| Crystal | Symmetry | Case | Theory | Result |
|---|---|---|---|---|
| Ta$_4$Ir | I4/m, No. 87 | Co substitutional on Ir (Co$_\text{Ir}$), 1 of 5 replaced | OFR2 | density of states within about 0.4 eV of the Fermi energy 0.721 states/eV per atom |
| MgZnSSe | P6$_3$mc, No. 186 | (10$\bar{1}$0) face, t$_{film}$ = 10.4 Å | AM05 | calculated band-gap energy 2.15 eV |
| NbMnRh6 | P4/mmm | - | r²SCAN | lattice constant a 5.428 angstrom; c 3.839 angstrom |
| Co$_3$Ni | I4/mmm, No. 139 | (100) face, t$_{film}$ = 7.0 Å | GGA-PBEsol | density of states within about 0.2 eV of the Fermi energy 1.143 states/eV per atom; spin polarisation near the Fermi level -73.82 %; highest spin moment of any atom 1.893 μB |